DFT results

Calculations on the (001) surface of YNiO3 (Pnma) (7.7 Å film) with DFT (LDA) yield a density of electronic states g(E) within roughly 0.2 eV on either side of the Fermi level of 0.419 states/eV per atom, a spin polarisation of the electronic states near the Fermi level of -15.89 % and a largest atomic spin magnetic moment of 0.710 μB.

Calculations on a (10-10)-oriented surface of hafnium(III) nitride (HfN) (P63/mmc, hexagonal) (film thickness 13.5 Å) with MS-B86bl yield a density of electronic states g(E) within roughly 0.2 eV on either side of the Fermi level of 0.329 states/eV per atom.

With DFT-PBEsol, we obtain for Pd2ZrMg (Fm-3m, cubic) a density of electronic states g(E) within roughly 0.2 eV on either side of the Fermi level of 0.648 states/eV per atom and an average Fermi velocity of 5.095 10⁵ m/s.

With r2SCAN+rVV10, we obtain for the (0001) surface of Fe7Co2 (P-3m1) (7.3 Å film) a density of electronic states g(E) within roughly 0.2 eV on either side of the Fermi level of 0.652 states/eV per atom, a spin polarisation of the electronic states near the Fermi level of -52.96 % and a largest atomic spin magnetic moment of 3.063 μB.